First-principles data

formula  system  theory  remark  result
Ni(Me-amd)2 adsorbed on Al-terminated Ni2Al3(10-11)  Me-amd: N,N'-dimethylacetamidinate  detailed balance with unit sticking on optB88-vdW//rev-vdW-DF2  the same calculation in rev-vdW-DF2 missed its lab check on binding energies; some starts fell apart, so it may be short-lived  log10(k<sub>des</sub>/s⁻¹) at 200 °C -36.7; log10(k<sub>des</sub>/s⁻¹) at 300 °C -26.6; log10(k<sub>des</sub>/s⁻¹) at 400 °C -19.4
Cl_ad on Rh(100)  -  detailed balance with unit sticking on RPBE//rev-vdW-DF2  the same calculation in rev-vdW-DF2 missed its lab check on binding energies  log10(k<sub>des</sub>/s⁻¹) at 200 °C -18.9; log10(k<sub>des</sub>/s⁻¹) at 300 °C -13.1; log10(k<sub>des</sub>/s⁻¹) at 400 °C -9.1
CH<sub>3</sub>NCH<sub>2</sub> on Al-terminated D0₂₃-ZrAl<sub>3</sub>(110)  -  detailed balance with unit sticking on rev-vdW-DF2  this method missed its lab check on binding energies  log10(k<sub>des</sub>/s⁻¹) at 200 °C 1.7; log10(k<sub>des</sub>/s⁻¹) at 300 °C 4.6; log10(k<sub>des</sub>/s⁻¹) at 400 °C 6.5
Al(N(CH3)2)2(Me-amd) adsorbed on Al-terminated RuAl(100)  Me-amd: N,N'-dimethylacetamidinate  detailed balance with unit sticking on optB88-vdW//rev-vdW-DF2  the same calculation in rev-vdW-DF2 missed its lab check on binding energies  log10(k<sub>des</sub>/s⁻¹) at 300 °C -1.9; log10(k<sub>des</sub>/s⁻¹) at 400 °C 1.9
NiI2 adsorbed on Al-terminated NiAl(100)  -  detailed balance with unit sticking on optB88-vdW//rev-vdW-DF2  the same calculation in rev-vdW-DF2 missed its lab check on binding energies  log10(k<sub>des</sub>/s⁻¹) at 200 °C -40.0; log10(k<sub>des</sub>/s⁻¹) at 300 °C -30.1; log10(k<sub>des</sub>/s⁻¹) at 400 °C -23.1
CH<sub>3</sub> on the (101) face of Al/Cu-terminated θ-CuAl<sub>2</sub>  -  detailed balance with unit sticking on rev-vdW-DF2  this method missed its lab check on binding energies  log10(k<sub>des</sub>/s⁻¹) at 200 °C -6.5; log10(k<sub>des</sub>/s⁻¹) at 300 °C -2.7; log10(k<sub>des</sub>/s⁻¹) at 400 °C 0.0
adsorbed SiH(CH<sub>3</sub>)<sub>3</sub> on Pt(111)  -  detailed balance with unit sticking on optB88-vdW//rev-vdW-DF2  the same calculation in rev-vdW-DF2 missed its lab check on binding energies  log10(k<sub>des</sub>/s⁻¹) at 200 °C 8.7; log10(k<sub>des</sub>/s⁻¹) at 300 °C 9.8; log10(k<sub>des</sub>/s⁻¹) at 400 °C 10.6
adsorbed CH<sub>3</sub>CHNCH<sub>3</sub> on the Al/Cu-terminated (001) facet of the η2 phase of CuAl (lattice parameters a > c > b)  -  detailed balance with unit sticking on r²SCAN+rVV10//rev-vdW-DF2  the same calculation in rev-vdW-DF2 missed its lab check on binding energies  log10(k<sub>des</sub>/s⁻¹) at 200 °C -0.1; log10(k<sub>des</sub>/s⁻¹) at 300 °C 3.1; log10(k<sub>des</sub>/s⁻¹) at 400 °C 5.3
adsorbed SiBr<sub>3</sub>Cl on the silicon-terminated (210) surface of HfSi (indexed with b < c < a)  -  detailed balance with unit sticking on rev-vdW-DF2  this method missed its lab check on binding energies  log10(k<sub>des</sub>/s⁻¹) at 200 °C 8.2; log10(k<sub>des</sub>/s⁻¹) at 300 °C 9.6; log10(k<sub>des</sub>/s⁻¹) at 400 °C 10.6
HF adsorbed on Si-terminated ZrSi2(021) (axes c < a < b)  -  detailed balance with unit sticking on r²SCAN+rVV10//rev-vdW-DF2  the same calculation in rev-vdW-DF2 missed its lab check on binding energies  log10(k<sub>des</sub>/s⁻¹) at 200 °C 9.6; log10(k<sub>des</sub>/s⁻¹) at 300 °C 10.6; log10(k<sub>des</sub>/s⁻¹) at 400 °C 11.2